Simulation summary

Cu2InMnSe4 [I-42m], Mg substituting for In, 1 in 4 by PBEsol+DMFT -> largest screened d-shell local moment in the paramagnetic phase 4.166 μ_B, largest equal-time local magnetic moment of any d shell 4.253 μ_B
CdSnPSb [I212121, #24], vanadium-on-Sn substitution, 1 of 8 replaced by DFT-LDA -> total spin magnetic moment of the cell 0.932 μ_B, largest local magnetic moment (spin contribution) 1.589 μ_B
Mg2B [C2/m], (010) surface, 9.4 Å film by optB86b-vdW -> work function 3.88 eV
BaAlGaB2O7 [R3, #146] by MACE-MPA-0+D3(BJ) (machine-learned potential) -> ΔHf -2.76 eV/atom
Mn3Ge [P63/mmc], Be substituting for Ge, 16.7% Be by DFT (PBEsol) -> DOS near EF (about ±0.4 eV) 1.246 states/eV per atom, spin polarisation in the vicinity of the Fermi level 39.50 %, total spin magnetic moment of the cell 22.23 μ_B, largest local magnetic moment (spin contribution) 1.579 μ_B
YCuSTe [P21/c, #14] by SevenNet-0+D3(BJ) (machine-learned potential) -> shear modulus (VRH average) 25.34 GPa, E_VRH 68.35 GPa, Poisson's ratio from the Hill-averaged bulk and shear moduli 0.348, polycrystalline longitudinal sound velocity 4.190 km s⁻¹, transverse acoustic velocity vT in polycrystalline form 2.020 km s⁻¹, ΘD (elastic) 245.6 K
antiperovskite La3AlN [Pm-3m, #221], point defect Ge_Al, 1 of 8 replaced by HISS -> DOS near EF (about ±0.4 eV) 0.387 states/eV per atom
vanadium ditelluride [P-3m1, #164], point defect Ti_V, 1 of 9 replaced by r2SCAN meta-GGA -> DOS near EF (about ±0.4 eV) 0.606 states/eV per atom, spin polarisation in the vicinity of the Fermi level 62.60 %, total spin magnetic moment of the cell 11.14 μ_B, largest local magnetic moment (spin contribution) 1.706 μ_B
TaMoFe4 [P-3m1, #164], (10-10)-oriented surface, 12.1 Å thick film by r2SCAN meta-GGA (remark: doubtful) -> DOS near EF (about ±0.2 eV) 0.976 states/eV per atom, spin polarisation in the vicinity of the Fermi level -3.63 %, largest local magnetic moment (spin contribution) 2.834 μ_B
LaRhSn5 [P4/mmm, #123] by r2SCAN+SOC -> DOS near EF (about ±0.4 eV) 0.465 states/eV per atom
Sr2IrPtGa4 [Pm] by DFT (PBEsol) -> theoretical energy gap 0.00 eV
V6W5Mo [Immm, #71] by PET-MAD-S 1.6 (machine-learned potential) -> ΔHf -0.13 eV/atom
tetragonal yttrium dicarbide, (001)-oriented surface, 12.3 Å thick film by r2SCAN meta-GGA -> surface energy 1.13 J/m2
dysprosium vanadate [I41/a, #88], (001)-oriented surface, 5.6 Å thick film by r2SCAN meta-GGA (remark: doubtful: the cell isn't fully relaxed) -> largest local magnetic moment (spin contribution) 4.894 μ_B
Hf5Nb3In4 [Cm, #8] by r2SCAN meta-GGA -> shear modulus (VRH average) 44.90 GPa, E_VRH 120.2 GPa, Poisson's ratio from the Hill-averaged bulk and shear moduli 0.339, polycrystalline longitudinal sound velocity 4.100 km s⁻¹, transverse acoustic velocity vT in polycrystalline form 2.026 km s⁻¹, ΘD (elastic) 246.9 K
FePt5Zn4 [P4/mmm], (101) surface, 11.1 Å film by HSE06 hybrid DFT (remark: doubtful: it includes the strain energy of another functional's geometry) -> surface energy 1.86 J/m2